DFT results

* 4H-SiC (space group P6₃mc) in which P replaces 2.08% of the Si atoms (1.0×10²¹ cm⁻³), periodically repeated neutral dopants, k site coordinated by 4 C, r2SCAN lattice constants of the pristine host, site symmetry 3m, no SOC: HSE06 on r²SCAN geometries (remark: not checked against measurements; another form is close in energy, and other methods may prefer it) εF − εc for the undoped host with a jellium background at matched electron concentration 0.334 eV
* In2O3 (Ia-3) doped with silicon to 9.5×10²⁰ cm⁻³ (3.12% of the indium sites), uncharged dopants in a regular array, each next to 6 oxygen atoms, r2SCAN lattice as before doping, point symmetry -3 at the dopant, SOC ignored: LAK on r²SCAN geometries (remark: not checked against measurements; another form is close in energy, and other methods may prefer it) εF − εc for the undoped host with a jellium background at matched electron concentration 1.174 eV
* In2O3 (Ia-3) with Sn on 6.25% of the In sites (1.9×10²¹ cm⁻³), periodic array of neutral dopants, site beside 6 O, at the undoped r2SCAN lattice, site symmetry -3, no spin-orbit coupling: TASK on r²SCAN geometries (remark: not checked against measurements; another form is close in energy, and other methods may prefer it) Fermi level relative to the conduction band minimum 1.607 eV
* H-doped ZnO (P63mc, 2.78% of O sites substituted, 1.2×10²¹ cm⁻³), periodic dopant array, charge state q = 0, cell fixed to the undoped r2SCAN lattice, local symmetry 3m, no SOC: HSE06 on r²SCAN geometries (remark: not checked against measurements; another form is close in energy, and other methods may prefer it) Fermi level relative to the conduction band minimum 0.983 eV